First-principles data

Formula & System & Method & Remark & NQCC C_Q for ¹⁷O [MHz] \\
\hline
reduced-density amorphous InGaZnO4 (ρ = 4.75 g cm⁻³) & O atom (bonded to 2 In and 1 Ga; to 2 In, 1 Ga and 1 Zn without the defect; 2.31 Å from the defect) at an O vacancy (charge +2; the missing O was bonded to 2 In and 1 Ga; nearest metals In at 2.1 Å, In at 2.3 Å, Ga at 2.7 Å, Ga at 3.3 Å and Ga at 3.9 Å) & LAK on r2SCAN geometries & such values missed their lab check; a learned potential made the glass & 3.71 \\